First-principles data

| Crystal | Case | Functional | Remark | Nuclear quadrupole coupling constant C_Q of ⁶⁷Zn [MHz] | η (EFG) |
|---|---|---|---|---|---|
| low-density amorphous InGaZnO₄ (5.53 g/cm³) | Zn atom (bonded to 4 O; 3.82 Å from the defect) at an O vacancy holding two H (charge +2; as one H on metal and a hydroxyl; the missing O was bonded to 3 In and 1 Ga; nearest metals Ga at 1.9 Å, In at 2.3 Å, In at 2.4 Å, In at 2.6 Å and In at 3.5 Å) | r2SCAN | such values missed their lab check; a learned potential made the glass; includes a lasting rearrangement of the glass; the sign means little, as η is near 1 | -42.6 | 0.98 |